Calculated properties

We ran DFT (r2SCAN) on orthorhombic Zn4ZrHf [Immm] and found that its average DOS within approximately ±0.2 eV of the Fermi level is 0.595 states/eV per atom.

We ran DFT (PBEsol) on hexagonal Pt2SrGe [P63/mmc] (remark: without LO-TO splitting) and found that its maximum zone-center phonon frequency (no LO-TO splitting) is 208 cm^-1.

We ran hybrid DFT (HSE06) on a (110) film of Pt2Ag3 (about 9 Å thick ({210} on the underlying cubic axes)) and found that its calculated band gap is 0.00 eV.

We ran DFT (r2SCAN) on neutral v_Pt (11-fold site) in tetragonal SnPt5P [P4/mmm] (28-atom supercell) and found that its average DOS within approximately ±0.4 eV of the Fermi level is 0.349 states/eV per atom.